DFT results

PbSi11 (space group P3m1) by r2SCAN meta-GGA (remark: doubtful) -> mean density of states in a window of roughly ±0.4 eV centred on E$_F$ 0.094 states/eV per atom
rhombohedral W$_3$Mo$_3$Co$_7$ (space group R3m) by LAK -> mean density of states in a window of roughly ±0.4 eV centred on E$_F$ 0.882 states/eV per atom, spin polarization ratio near the Fermi energy -22.77 %, maximum atom-resolved spin moment 1.947 μB